A Ga atom (bonded to 6 O; 3.93 Å from the defect) at an O vacancy (charge +2; the missing O was bonded to 3 Ga; nearest metals Ga at 1.6 Å, Ga at 2.0 Å, Ga at 2.1 Å, In at 2.9 Å and Ga at 3.6 Å) in a-InGaO (In:Ga = 1:5) was studied in DFT-r2SCAN (remark: not checked against measurements; a learned potential made the glass; without the cell's charged background, about 0.2 eV higher per unit of positive charge; with the core hole its sign may differ), where its initial-state Ga 1s core-level binding energy shift relative to the Ga average in the defect-free film equals 0.26 eV and its ΔE_B(Ga 1s, initial state) with respect to the same site in the defect-free cell equals 0.21 eV.
A Ga atom (bonded to 4 O; 3.62 Å from the defect) at an O vacancy with one H 2.2 Å away (charge -1; as H on metal; the missing O was bonded to 1 Ga and 3 Zn; the metals nearest to the vacant site are Zn at 1.5 Å, Zn at 1.9 Å, Zn at 2.1 Å, Ga at 2.3 Å and Ga at 3.4 Å) in a-GaZnO (Ga:Zn = 1:1) was studied in DFT-r2SCAN (remark: not checked against measurements; a learned potential made the glass; the structure isn't a minimum in HSE06; metals trap two of the electrons; without the cell's charged background, about 0.2 eV higher per unit of positive charge; with the core hole its sign may differ), where its initial-state Ga 1s core-level binding energy shift relative to the Ga average in the defect-free film equals -0.09 eV and its ΔE_B(Ga 1s, initial state) with respect to the same site in the defect-free cell equals 0.07 eV.
Within DFT-r2SCAN, a Ga atom (bonded to 4 O; 3.96 Å from the defect) at an O vacancy (charge 0; the missing O was bonded to 2 Ga; nearest metals Ga at 1.7 Å, Ga at 1.7 Å, Zn at 2.7 Å, Ga at 2.9 Å and Zn at 3.1 Å) in a-In–Ga–Zn–O with cation ratio In:Ga:Zn = 1:4:1 (remark: not checked against measurements; a learned potential made the glass; with the core hole its sign may differ) is found to have an initial-state Ga 1s core-level binding energy shift relative to the Ga average in the defect-free film of 0.01 eV and a ΔE_B(Ga 1s, initial state) with respect to the same site in the defect-free cell of 0.04 eV.
A Ga atom (bonded to 4 O; 1.93 Å from the defect) at an O vacancy (charge +2; the missing O was bonded to 2 Ga and 1 Zn; nearest metals Ga at 1.9 Å, Zn at 2.1 Å, Ga at 2.6 Å, Ga at 3.2 Å and Zn at 3.3 Å) in a-In–Ga–Zn–O with cation ratio In:Ga:Zn = 1:3:2 was studied in DFT-r2SCAN (remark: not checked against measurements; a learned potential made the glass; without the cell's charged background, about 0.2 eV higher per unit of positive charge; with the core hole its sign may differ), where its initial-state Ga 1s core-level binding energy shift relative to the Ga average in the defect-free film equals 0.55 eV and its ΔE_B(Ga 1s, initial state) with respect to the same site in the defect-free cell equals 0.35 eV.
Within DFT-r2SCAN, a Ga atom (with a share of the trapped electrons; neighbours O at 1.83, 1.89 and 1.91 Å; nearest metal Ga at 2.44 Å; 1.66 Å from the defect) at an O vacancy (charge 0; the missing O was bonded to 2 In and 2 Ga; nearest metals Ga at 1.7 Å, Ga at 1.8 Å, In at 2.0 Å, In at 2.4 Å and In at 3.5 Å) in a-In–Ga–Zn–O with cation ratio In:Ga:Zn = 3:2:1 (remark: not checked against measurements; a learned potential made the glass; includes a lasting rearrangement of the glass; with the core hole its sign may differ) is found to have an initial-state Ga 1s core-level binding energy shift relative to the Ga average in the defect-free film of 0.23 eV and a ΔE_B(Ga 1s, initial state) with respect to the same site in the defect-free cell of 0.11 eV.
Within DFT-r2SCAN, a Ga atom (bonded to 4 O; 3.80 Å from the defect) (the lower in shift of 2 such) at interstitial H (charge +1; as a hydroxyl; nearest metals Ga at 2.4 Å, Ga at 2.4 Å, Ga at 2.5 Å, Ga at 2.5 Å and Ga at 2.6 Å) in Ga2O3 in the amorphous state (remark: not checked against measurements; a learned potential made the glass; without the cell's charged background, about 0.2 eV higher per unit of positive charge; with the core hole its sign may differ) is found to have an initial-state Ga 1s core-level binding energy shift relative to the Ga average in the defect-free film of -0.03 eV and a ΔE_B(Ga 1s, initial state) with respect to the same site in the defect-free cell of 0.22 eV.
Within DFT-r2SCAN, a Ga atom (bonded to 4 O; 3.32 Å from the defect) at an O vacancy holding one H (charge +1; as H on metal; the missing O was bonded to 3 Ga; nearest metals Ga at 1.7 Å, Ga at 1.8 Å, Ga at 2.6 Å, Ga at 3.3 Å and Ga at 3.4 Å) in a-GaZnO (Ga:Zn = 5:1) (remark: not checked against measurements; a learned potential made the glass; includes a lasting rearrangement of the glass; without the cell's charged background, about 0.2 eV higher per unit of positive charge; with the core hole its sign may differ) is found to have an initial-state Ga 1s core-level binding energy shift relative to the Ga average in the defect-free film of 0.19 eV and a ΔE_B(Ga 1s, initial state) with respect to the same site in the defect-free cell of 0.01 eV.
Within DFT-r2SCAN, a Ga atom (bonded to 4 O; 3.10 Å from the defect) at an O vacancy with one H 2.9 Å away (charge -1; as H on metal; the missing O was bonded to 2 In, 1 Ga and 1 Zn; the metals nearest to the vacant site are Ga at 1.6 Å, In at 1.9 Å, Zn at 2.3 Å, In at 2.3 Å and Zn at 3.0 Å) in a-In–Ga–Zn–O with cation ratio In:Ga:Zn = 2:1:1 (remark: not checked against measurements; a learned potential made the glass; it may ionize in a larger cell; metals trap two of the electrons, and in HSE06 such forms are almost never as stable as charge +1; without the cell's charged background, about 0.2 eV higher per unit of positive charge; with the core hole its sign may differ) is found to have an initial-state Ga 1s core-level binding energy shift relative to the Ga average in the defect-free film of -0.34 eV and a ΔE_B(Ga 1s, initial state) with respect to the same site in the defect-free cell of -0.14 eV.
Within DFT-r2SCAN, a Ga atom (bonded to 4 O; 1.92 Å from the defect) at an O vacancy (charge +2; the missing O was bonded to 1 Ga and 2 Zn; nearest metals Zn at 1.8 Å, Ga at 1.9 Å, Zn at 2.2 Å, Ga at 3.1 Å and Zn at 3.4 Å) in amorphous Ga-Zn oxide (Ga:Zn = 1:2) (remark: not checked against measurements; a learned potential made the glass; includes a lasting rearrangement of the glass; without the cell's charged background, about 0.2 eV higher per unit of positive charge; with the core hole its sign may differ) is found to have an initial-state Ga 1s core-level binding energy shift relative to the Ga average in the defect-free film of 0.44 eV and a ΔE_B(Ga 1s, initial state) with respect to the same site in the defect-free cell of 0.30 eV.
A Ga atom (bonded to 5 O; 3.89 Å from the defect) at an O vacancy with one H 3.0 Å away (charge -1; as H on metal; the missing O was bonded to 2 Ga and 1 Zn; the metals nearest to the vacant site are Zn at 1.8 Å, In at 2.0 Å, In at 2.5 Å, Ga at 3.3 Å and Ga at 3.5 Å) in a-In–Ga–Zn–O with cation ratio In:Ga:Zn = 2:3:1 was studied in DFT-r2SCAN (remark: not checked against measurements; a learned potential made the glass; metals trap two of the electrons, and in HSE06 such forms are almost never as stable as charge +1; includes a lasting rearrangement of the glass; without the cell's charged background, about 0.2 eV higher per unit of positive charge; with the core hole its sign may differ), where its initial-state Ga 1s core-level binding energy shift relative to the Ga average in the defect-free film equals 0.13 eV and its ΔE_B(Ga 1s, initial state) with respect to the same site in the defect-free cell equals 0.17 eV.
Within DFT-r2SCAN, a Ga atom (bonded to 4 O; 3.45 Å from the defect) at an O vacancy holding one H (charge +1; as H on metal; the missing O was bonded to 2 In and 2 Ga; nearest metals Ga at 2.1 Å, In at 2.2 Å, Ga at 2.4 Å, In at 2.9 Å and In at 3.4 Å) in amorphous In-Ga oxide (In:Ga = 1:1) (remark: not checked against measurements; a learned potential made the glass; the structure isn't a minimum in HSE06; without the cell's charged background, about 0.2 eV higher per unit of positive charge; with the core hole its sign may differ) is found to have an initial-state Ga 1s core-level binding energy shift relative to the Ga average in the defect-free film of -0.16 eV and a ΔE_B(Ga 1s, initial state) with respect to the same site in the defect-free cell of 0.15 eV.
Within DFT-r2SCAN, a Ga atom (bonded to 4 O; 2.49 Å from the defect) at interstitial H (charge +1; as a hydroxyl; nearest metals Ga at 2.5 Å, In at 2.6 Å, In at 2.6 Å, In at 2.9 Å and In at 3.1 Å) in a-In–Ga–Zn–O with cation ratio In:Ga:Zn = 5:1:3 (remark: not checked against measurements; a learned potential made the glass; without the cell's charged background, about 0.2 eV higher per unit of positive charge; with the core hole its sign may differ) is found to have an initial-state Ga 1s core-level binding energy shift relative to the Ga average in the defect-free film of 0.34 eV and a ΔE_B(Ga 1s, initial state) with respect to the same site in the defect-free cell of 0.19 eV.
A Ga atom (bonded to 4 O; 2.77 Å from the defect) at an O vacancy holding one H (charge +1; as H on metal; the missing O was bonded to 2 Ga and 1 Zn; nearest metals Ga at 1.8 Å, Zn at 1.9 Å, Ga at 2.8 Å, Ga at 3.2 Å and In at 3.5 Å) in a-In–Ga–Zn–O with cation ratio In:Ga:Zn = 10:1:1 was studied in DFT-r2SCAN (remark: not checked against measurements; a learned potential made the glass; without the cell's charged background, about 0.2 eV higher per unit of positive charge; with the core hole its sign may differ), where its initial-state Ga 1s core-level binding energy shift relative to the Ga average in the defect-free film equals -0.20 eV and its ΔE_B(Ga 1s, initial state) with respect to the same site in the defect-free cell equals 0.08 eV.
A Ga atom (bonded to 4 O; 3.39 Å from the defect) at an O vacancy holding two H (charge +2; as one H on metal and a hydroxyl; the missing O was bonded to 2 Ga and 1 Zn; nearest metals Ga at 1.8 Å, Ga at 1.9 Å, Zn at 3.2 Å, Ga at 3.4 Å and Ga at 3.5 Å) in a-GaZnO (Ga:Zn = 2:1) was studied in DFT-r2SCAN (remark: not checked against measurements; a learned potential made the glass; without the cell's charged background, about 0.2 eV higher per unit of positive charge; with the core hole its sign may differ), where its initial-state Ga 1s core-level binding energy shift relative to the Ga average in the defect-free film equals -0.22 eV and its ΔE_B(Ga 1s, initial state) with respect to the same site in the defect-free cell equals 0.09 eV.
Within DFT-r2SCAN, a Ga atom (bonded to 4 O; 2.70 Å from the defect) at an O vacancy holding one H (charge +1; as H on metal; the missing O was bonded to 1 Ga and 3 Zn; nearest metals Zn at 1.7 Å, Zn at 2.1 Å, Ga at 2.7 Å, Zn at 2.7 Å and Ga at 3.5 Å) in a-In–Ga–Zn–O with cation ratio In:Ga:Zn = 1:3:6 (remark: not checked against measurements; a learned potential made the glass; without the cell's charged background, about 0.2 eV higher per unit of positive charge; with the core hole its sign may differ) is found to have an initial-state Ga 1s core-level binding energy shift relative to the Ga average in the defect-free film of 0.18 eV and a ΔE_B(Ga 1s, initial state) with respect to the same site in the defect-free cell of 0.30 eV.
A Ga atom (bonded to 4 O; 3.90 Å from the defect) at an O vacancy with one H 3.6 Å away (charge -1; as H on metal; the missing O was bonded to 3 In and 1 Ga; the metals nearest to the vacant site are Ga at 1.3 Å, In at 1.7 Å, In at 2.6 Å, In at 2.6 Å and In at 3.7 Å) in a-InGaO (In:Ga = 3:1) was studied in DFT-r2SCAN (remark: not checked against measurements; a learned potential made the glass; metals trap two of the electrons, and in HSE06 such forms are almost never as stable as charge +1; without the cell's charged background, about 0.2 eV higher per unit of positive charge; with the core hole its sign may differ), where its initial-state Ga 1s core-level binding energy shift relative to the Ga average in the defect-free film equals 0.41 eV and its ΔE_B(Ga 1s, initial state) with respect to the same site in the defect-free cell equals 0.05 eV.